DFT results

| formula | symmetry | system | method | E_surf [J/m2] |
|---|---|---|---|---|
| CeO8Th3(10-17) slab | R-3m | - | DFT (r2SCAN) | 1.09 |
| Ta5V | Cmmm | (100) surface | DFT (r2SCAN) | 2.49 |
| Cd3MgS4(331) slab | P-43m | - | DFT (r2SCAN) | 0.66 |
| Ga2MgY2(211) slab | P4/mbm | - | DFT (PBEsol) | 1.27 |